First-principles data

| Crystal | System | Functional | Remark | Core-level Cl 2p3/2 binding energy (from the vacuum level of the adsorbate-free surface, calibrated to one measured line) [eV] |
|---|---|---|---|---|
| hydroxylated monoclinic HfO₂(001) surface (7.6 bridging OH/nm²) | Cl atom (in AlCl2; bonded to Al) of reacted AlCl3 (split into AlCl2 (on Hf and O) and Cl (on Hf)), θ = 0.95 nm⁻² | HSE06 ΔSCF on r2SCAN+rVV10 geometries | its lab check passed, but had no case like this; other products may be lower | 203.52 |